At the r2SCAN level, CrV7O12 in R3 shows a density of 5.04 g/cm³, an energy above competing phases of 8 meV/atom, a cohesive energy of 6.13 eV/atom and a states at Fermi level of 0.50 per eV per atom.

At the r2SCAN level, PtTaN2 in P63/mmc shows a density of 13.18 g/cm³, an energy above competing phases of 287 meV/atom, a cohesive energy of 6.39 eV/atom and a states at Fermi level of 0.19 per eV per atom.

According to r2SCAN+rVV10, MgTe in F$\bar{4}$3m has a density of 3.78 g/cm³, an energy above competing phases of -492 meV/atom and a cohesive energy of 3.19 eV/atom. Experiment gives MgTe (phase not stated) a cohesive energy of 571 kJ/mol, or 2.96 eV per atom (heats of formation). Experiment gives MgTe (wurtzite, P63mc) a density of 3.86 g/cm³ (calculated (X-ray) density).

According to r2SCAN+rVV10, ZnSiSb$_{2}$ in I$\bar{4}$2d has a density of 5.16 g/cm³ and a cohesive energy of 3.02 eV/atom.

According to r2SCAN+rVV10, NiBaP$_{2}$O$_{7}$ in Pnma has a density of 4.20 g/cm³, an energy above competing phases of 81 meV/atom and a cohesive energy of 5.59 eV/atom.

According to r2SCAN, RbKAu<sub>4</sub> in F-43m has a density of 10.86 g/cm³, an energy above competing phases of 52 meV/atom, a cohesive energy of 2.81 eV/atom and a states at Fermi level of 0.28 per eV per atom.

According to r2SCAN, LiBrO$_{3}$ in Pnma has a density of 3.82 g/cm³, an energy above competing phases of 82 meV/atom and a cohesive energy of 2.92 eV/atom. In experiments on LiBrO3 (phase not stated), the density is 3.76 g/cm³ (298 K, X-ray).

According to r2SCAN+rVV10, Mg$_{4}$Te$_{3}$S in P3m1 has a density of 3.49 g/cm³, an energy above competing phases of 60 meV/atom and a cohesive energy of 3.37 eV/atom.